Task: estimate the r2SCAN+rVV10 result for gallium selenide (0001) [P6_3/mmc] covered by titanium(0001) [P6_3/mmc], coincidence cell 2.
Answer: shortest distance across 2.45 Å and interface dipole -0.268 eV

Q: What does r2SCAN+rVV10 with HSE06 band edges give for 1L-hafnium diselenide/1L-platinum ditelluride (remark: unreliable, as it has next to no gap; this method failed a lab check: barrier for holes)?
A: The hole barrier from the lower sheet into the upper is 1.19 eV.

Task: estimate the r2SCAN meta-GGA result for a-HfSiO4 with an AuCa metal gate (remark: a learned potential made the glass).
Answer: work function of the parted electrode 2.71 eV and unrelaxed work of separation 1.91 J/m²

Q: What does r2SCAN+rVV10 with HSE06 band edges give for P63/mmc LaSeF(10-10) on Pnma Sb2Se3(100)?
A: The valence offset (film less substrate) is 0.137 eV and the conduction offset (film less substrate) is 1.24 eV.

Task: estimate the r2SCAN meta-GGA result for orthorhombic strontium plumbate.
Answer: net moment 0.0 μB/atom

Task: estimate the r2SCAN+rVV10 result for calcium stannate (001) [Pnma] covered by FeCo(110) [Pm-3m] (remark: this method failed a lab check: work of separation).
Answer: work of separation 2.33 J/m²

Q: What does r2SCAN+rVV10 give for CaMg2As2(10-11) [P-3m1] covered by ruthenium diselenide (100) [Pa-3]?
A: The work of separation is 0.699 J/m², the shortest distance across is 2.50 Å and the interface dipole is 0.890 eV.

Task: estimate the r2SCAN meta-GGA result for Zr9O10 (Amm2).
Answer: bulk modulus 212 GPa

Q: What does r2SCAN+rVV10 with HSE06's edges give for CoNi3Si8 (P4/mmm) (partner: SrTiO3(001))?
A: The Schottky barrier for electrons against SrTiO3(001) by r2SCAN+rVV10 with HSE06's edges is 0.88 eV and the Schottky barrier for holes against SrTiO3(001) by r2SCAN+rVV10 with HSE06's edges is 2.48 eV.

Q: What does r2SCAN+rVV10 with HSE06 band edges give for gallium arsenide (110) [F-43m] deposited on calcium cyanamide (11-20) [R-3m], coincidence cell 2?
A: The valence offset (film less substrate) is 1.96 eV and the conduction offset (film less substrate) is -1.59 eV.

Q: What does r2SCAN+rVV10 give for tin dioxide (110) [P4_2/mnm] covered by cadmium sulfide (10-10) [P6_3mc]?
A: The work of separation is 1.21 J/m², the shortest distance across is 2.17 Å and the interface dipole is -0.985 eV.

Task: estimate the r2SCAN+rVV10 result for lanthanum copper oxysulfide (102) [P4/nmm] covered by sodium chloride (100) [Fm-3m].
Answer: work of separation 0.661 J/m², shortest distance across 2.27 Å and interface dipole -0.375 eV

Task: estimate the r2SCAN+rVV10 with HSE06 band edges result for potassium peroxide (110) [Cmce] deposited on beryllium oxide (11-20) [P6_3mc].
Answer: valence offset (film less substrate) 2.74 eV and conduction offset (film less substrate) -2.62 eV

Task: estimate the r2SCAN+rVV10 result for scandium aluminate (001) [Pnma] covered by lanthanum aluminate (11-20) [R-3c].
Answer: work of separation 3.67 J/m², shortest distance across 1.85 Å and interface dipole -0.283 eV

Q: What does r2SCAN+U give for T-phase BFO?
A: The density is 7.83 g/cm³ and the energy above competing phases is 19 meV/atom.
When BiFeO3 (R3c) is measured, the density is 8.4 g/cm³.

Q: What does r2SCAN meta-GGA give for B3TiW (Cmcm)?
A: The shear modulus is 247 GPa and the Young's modulus is 584 GPa.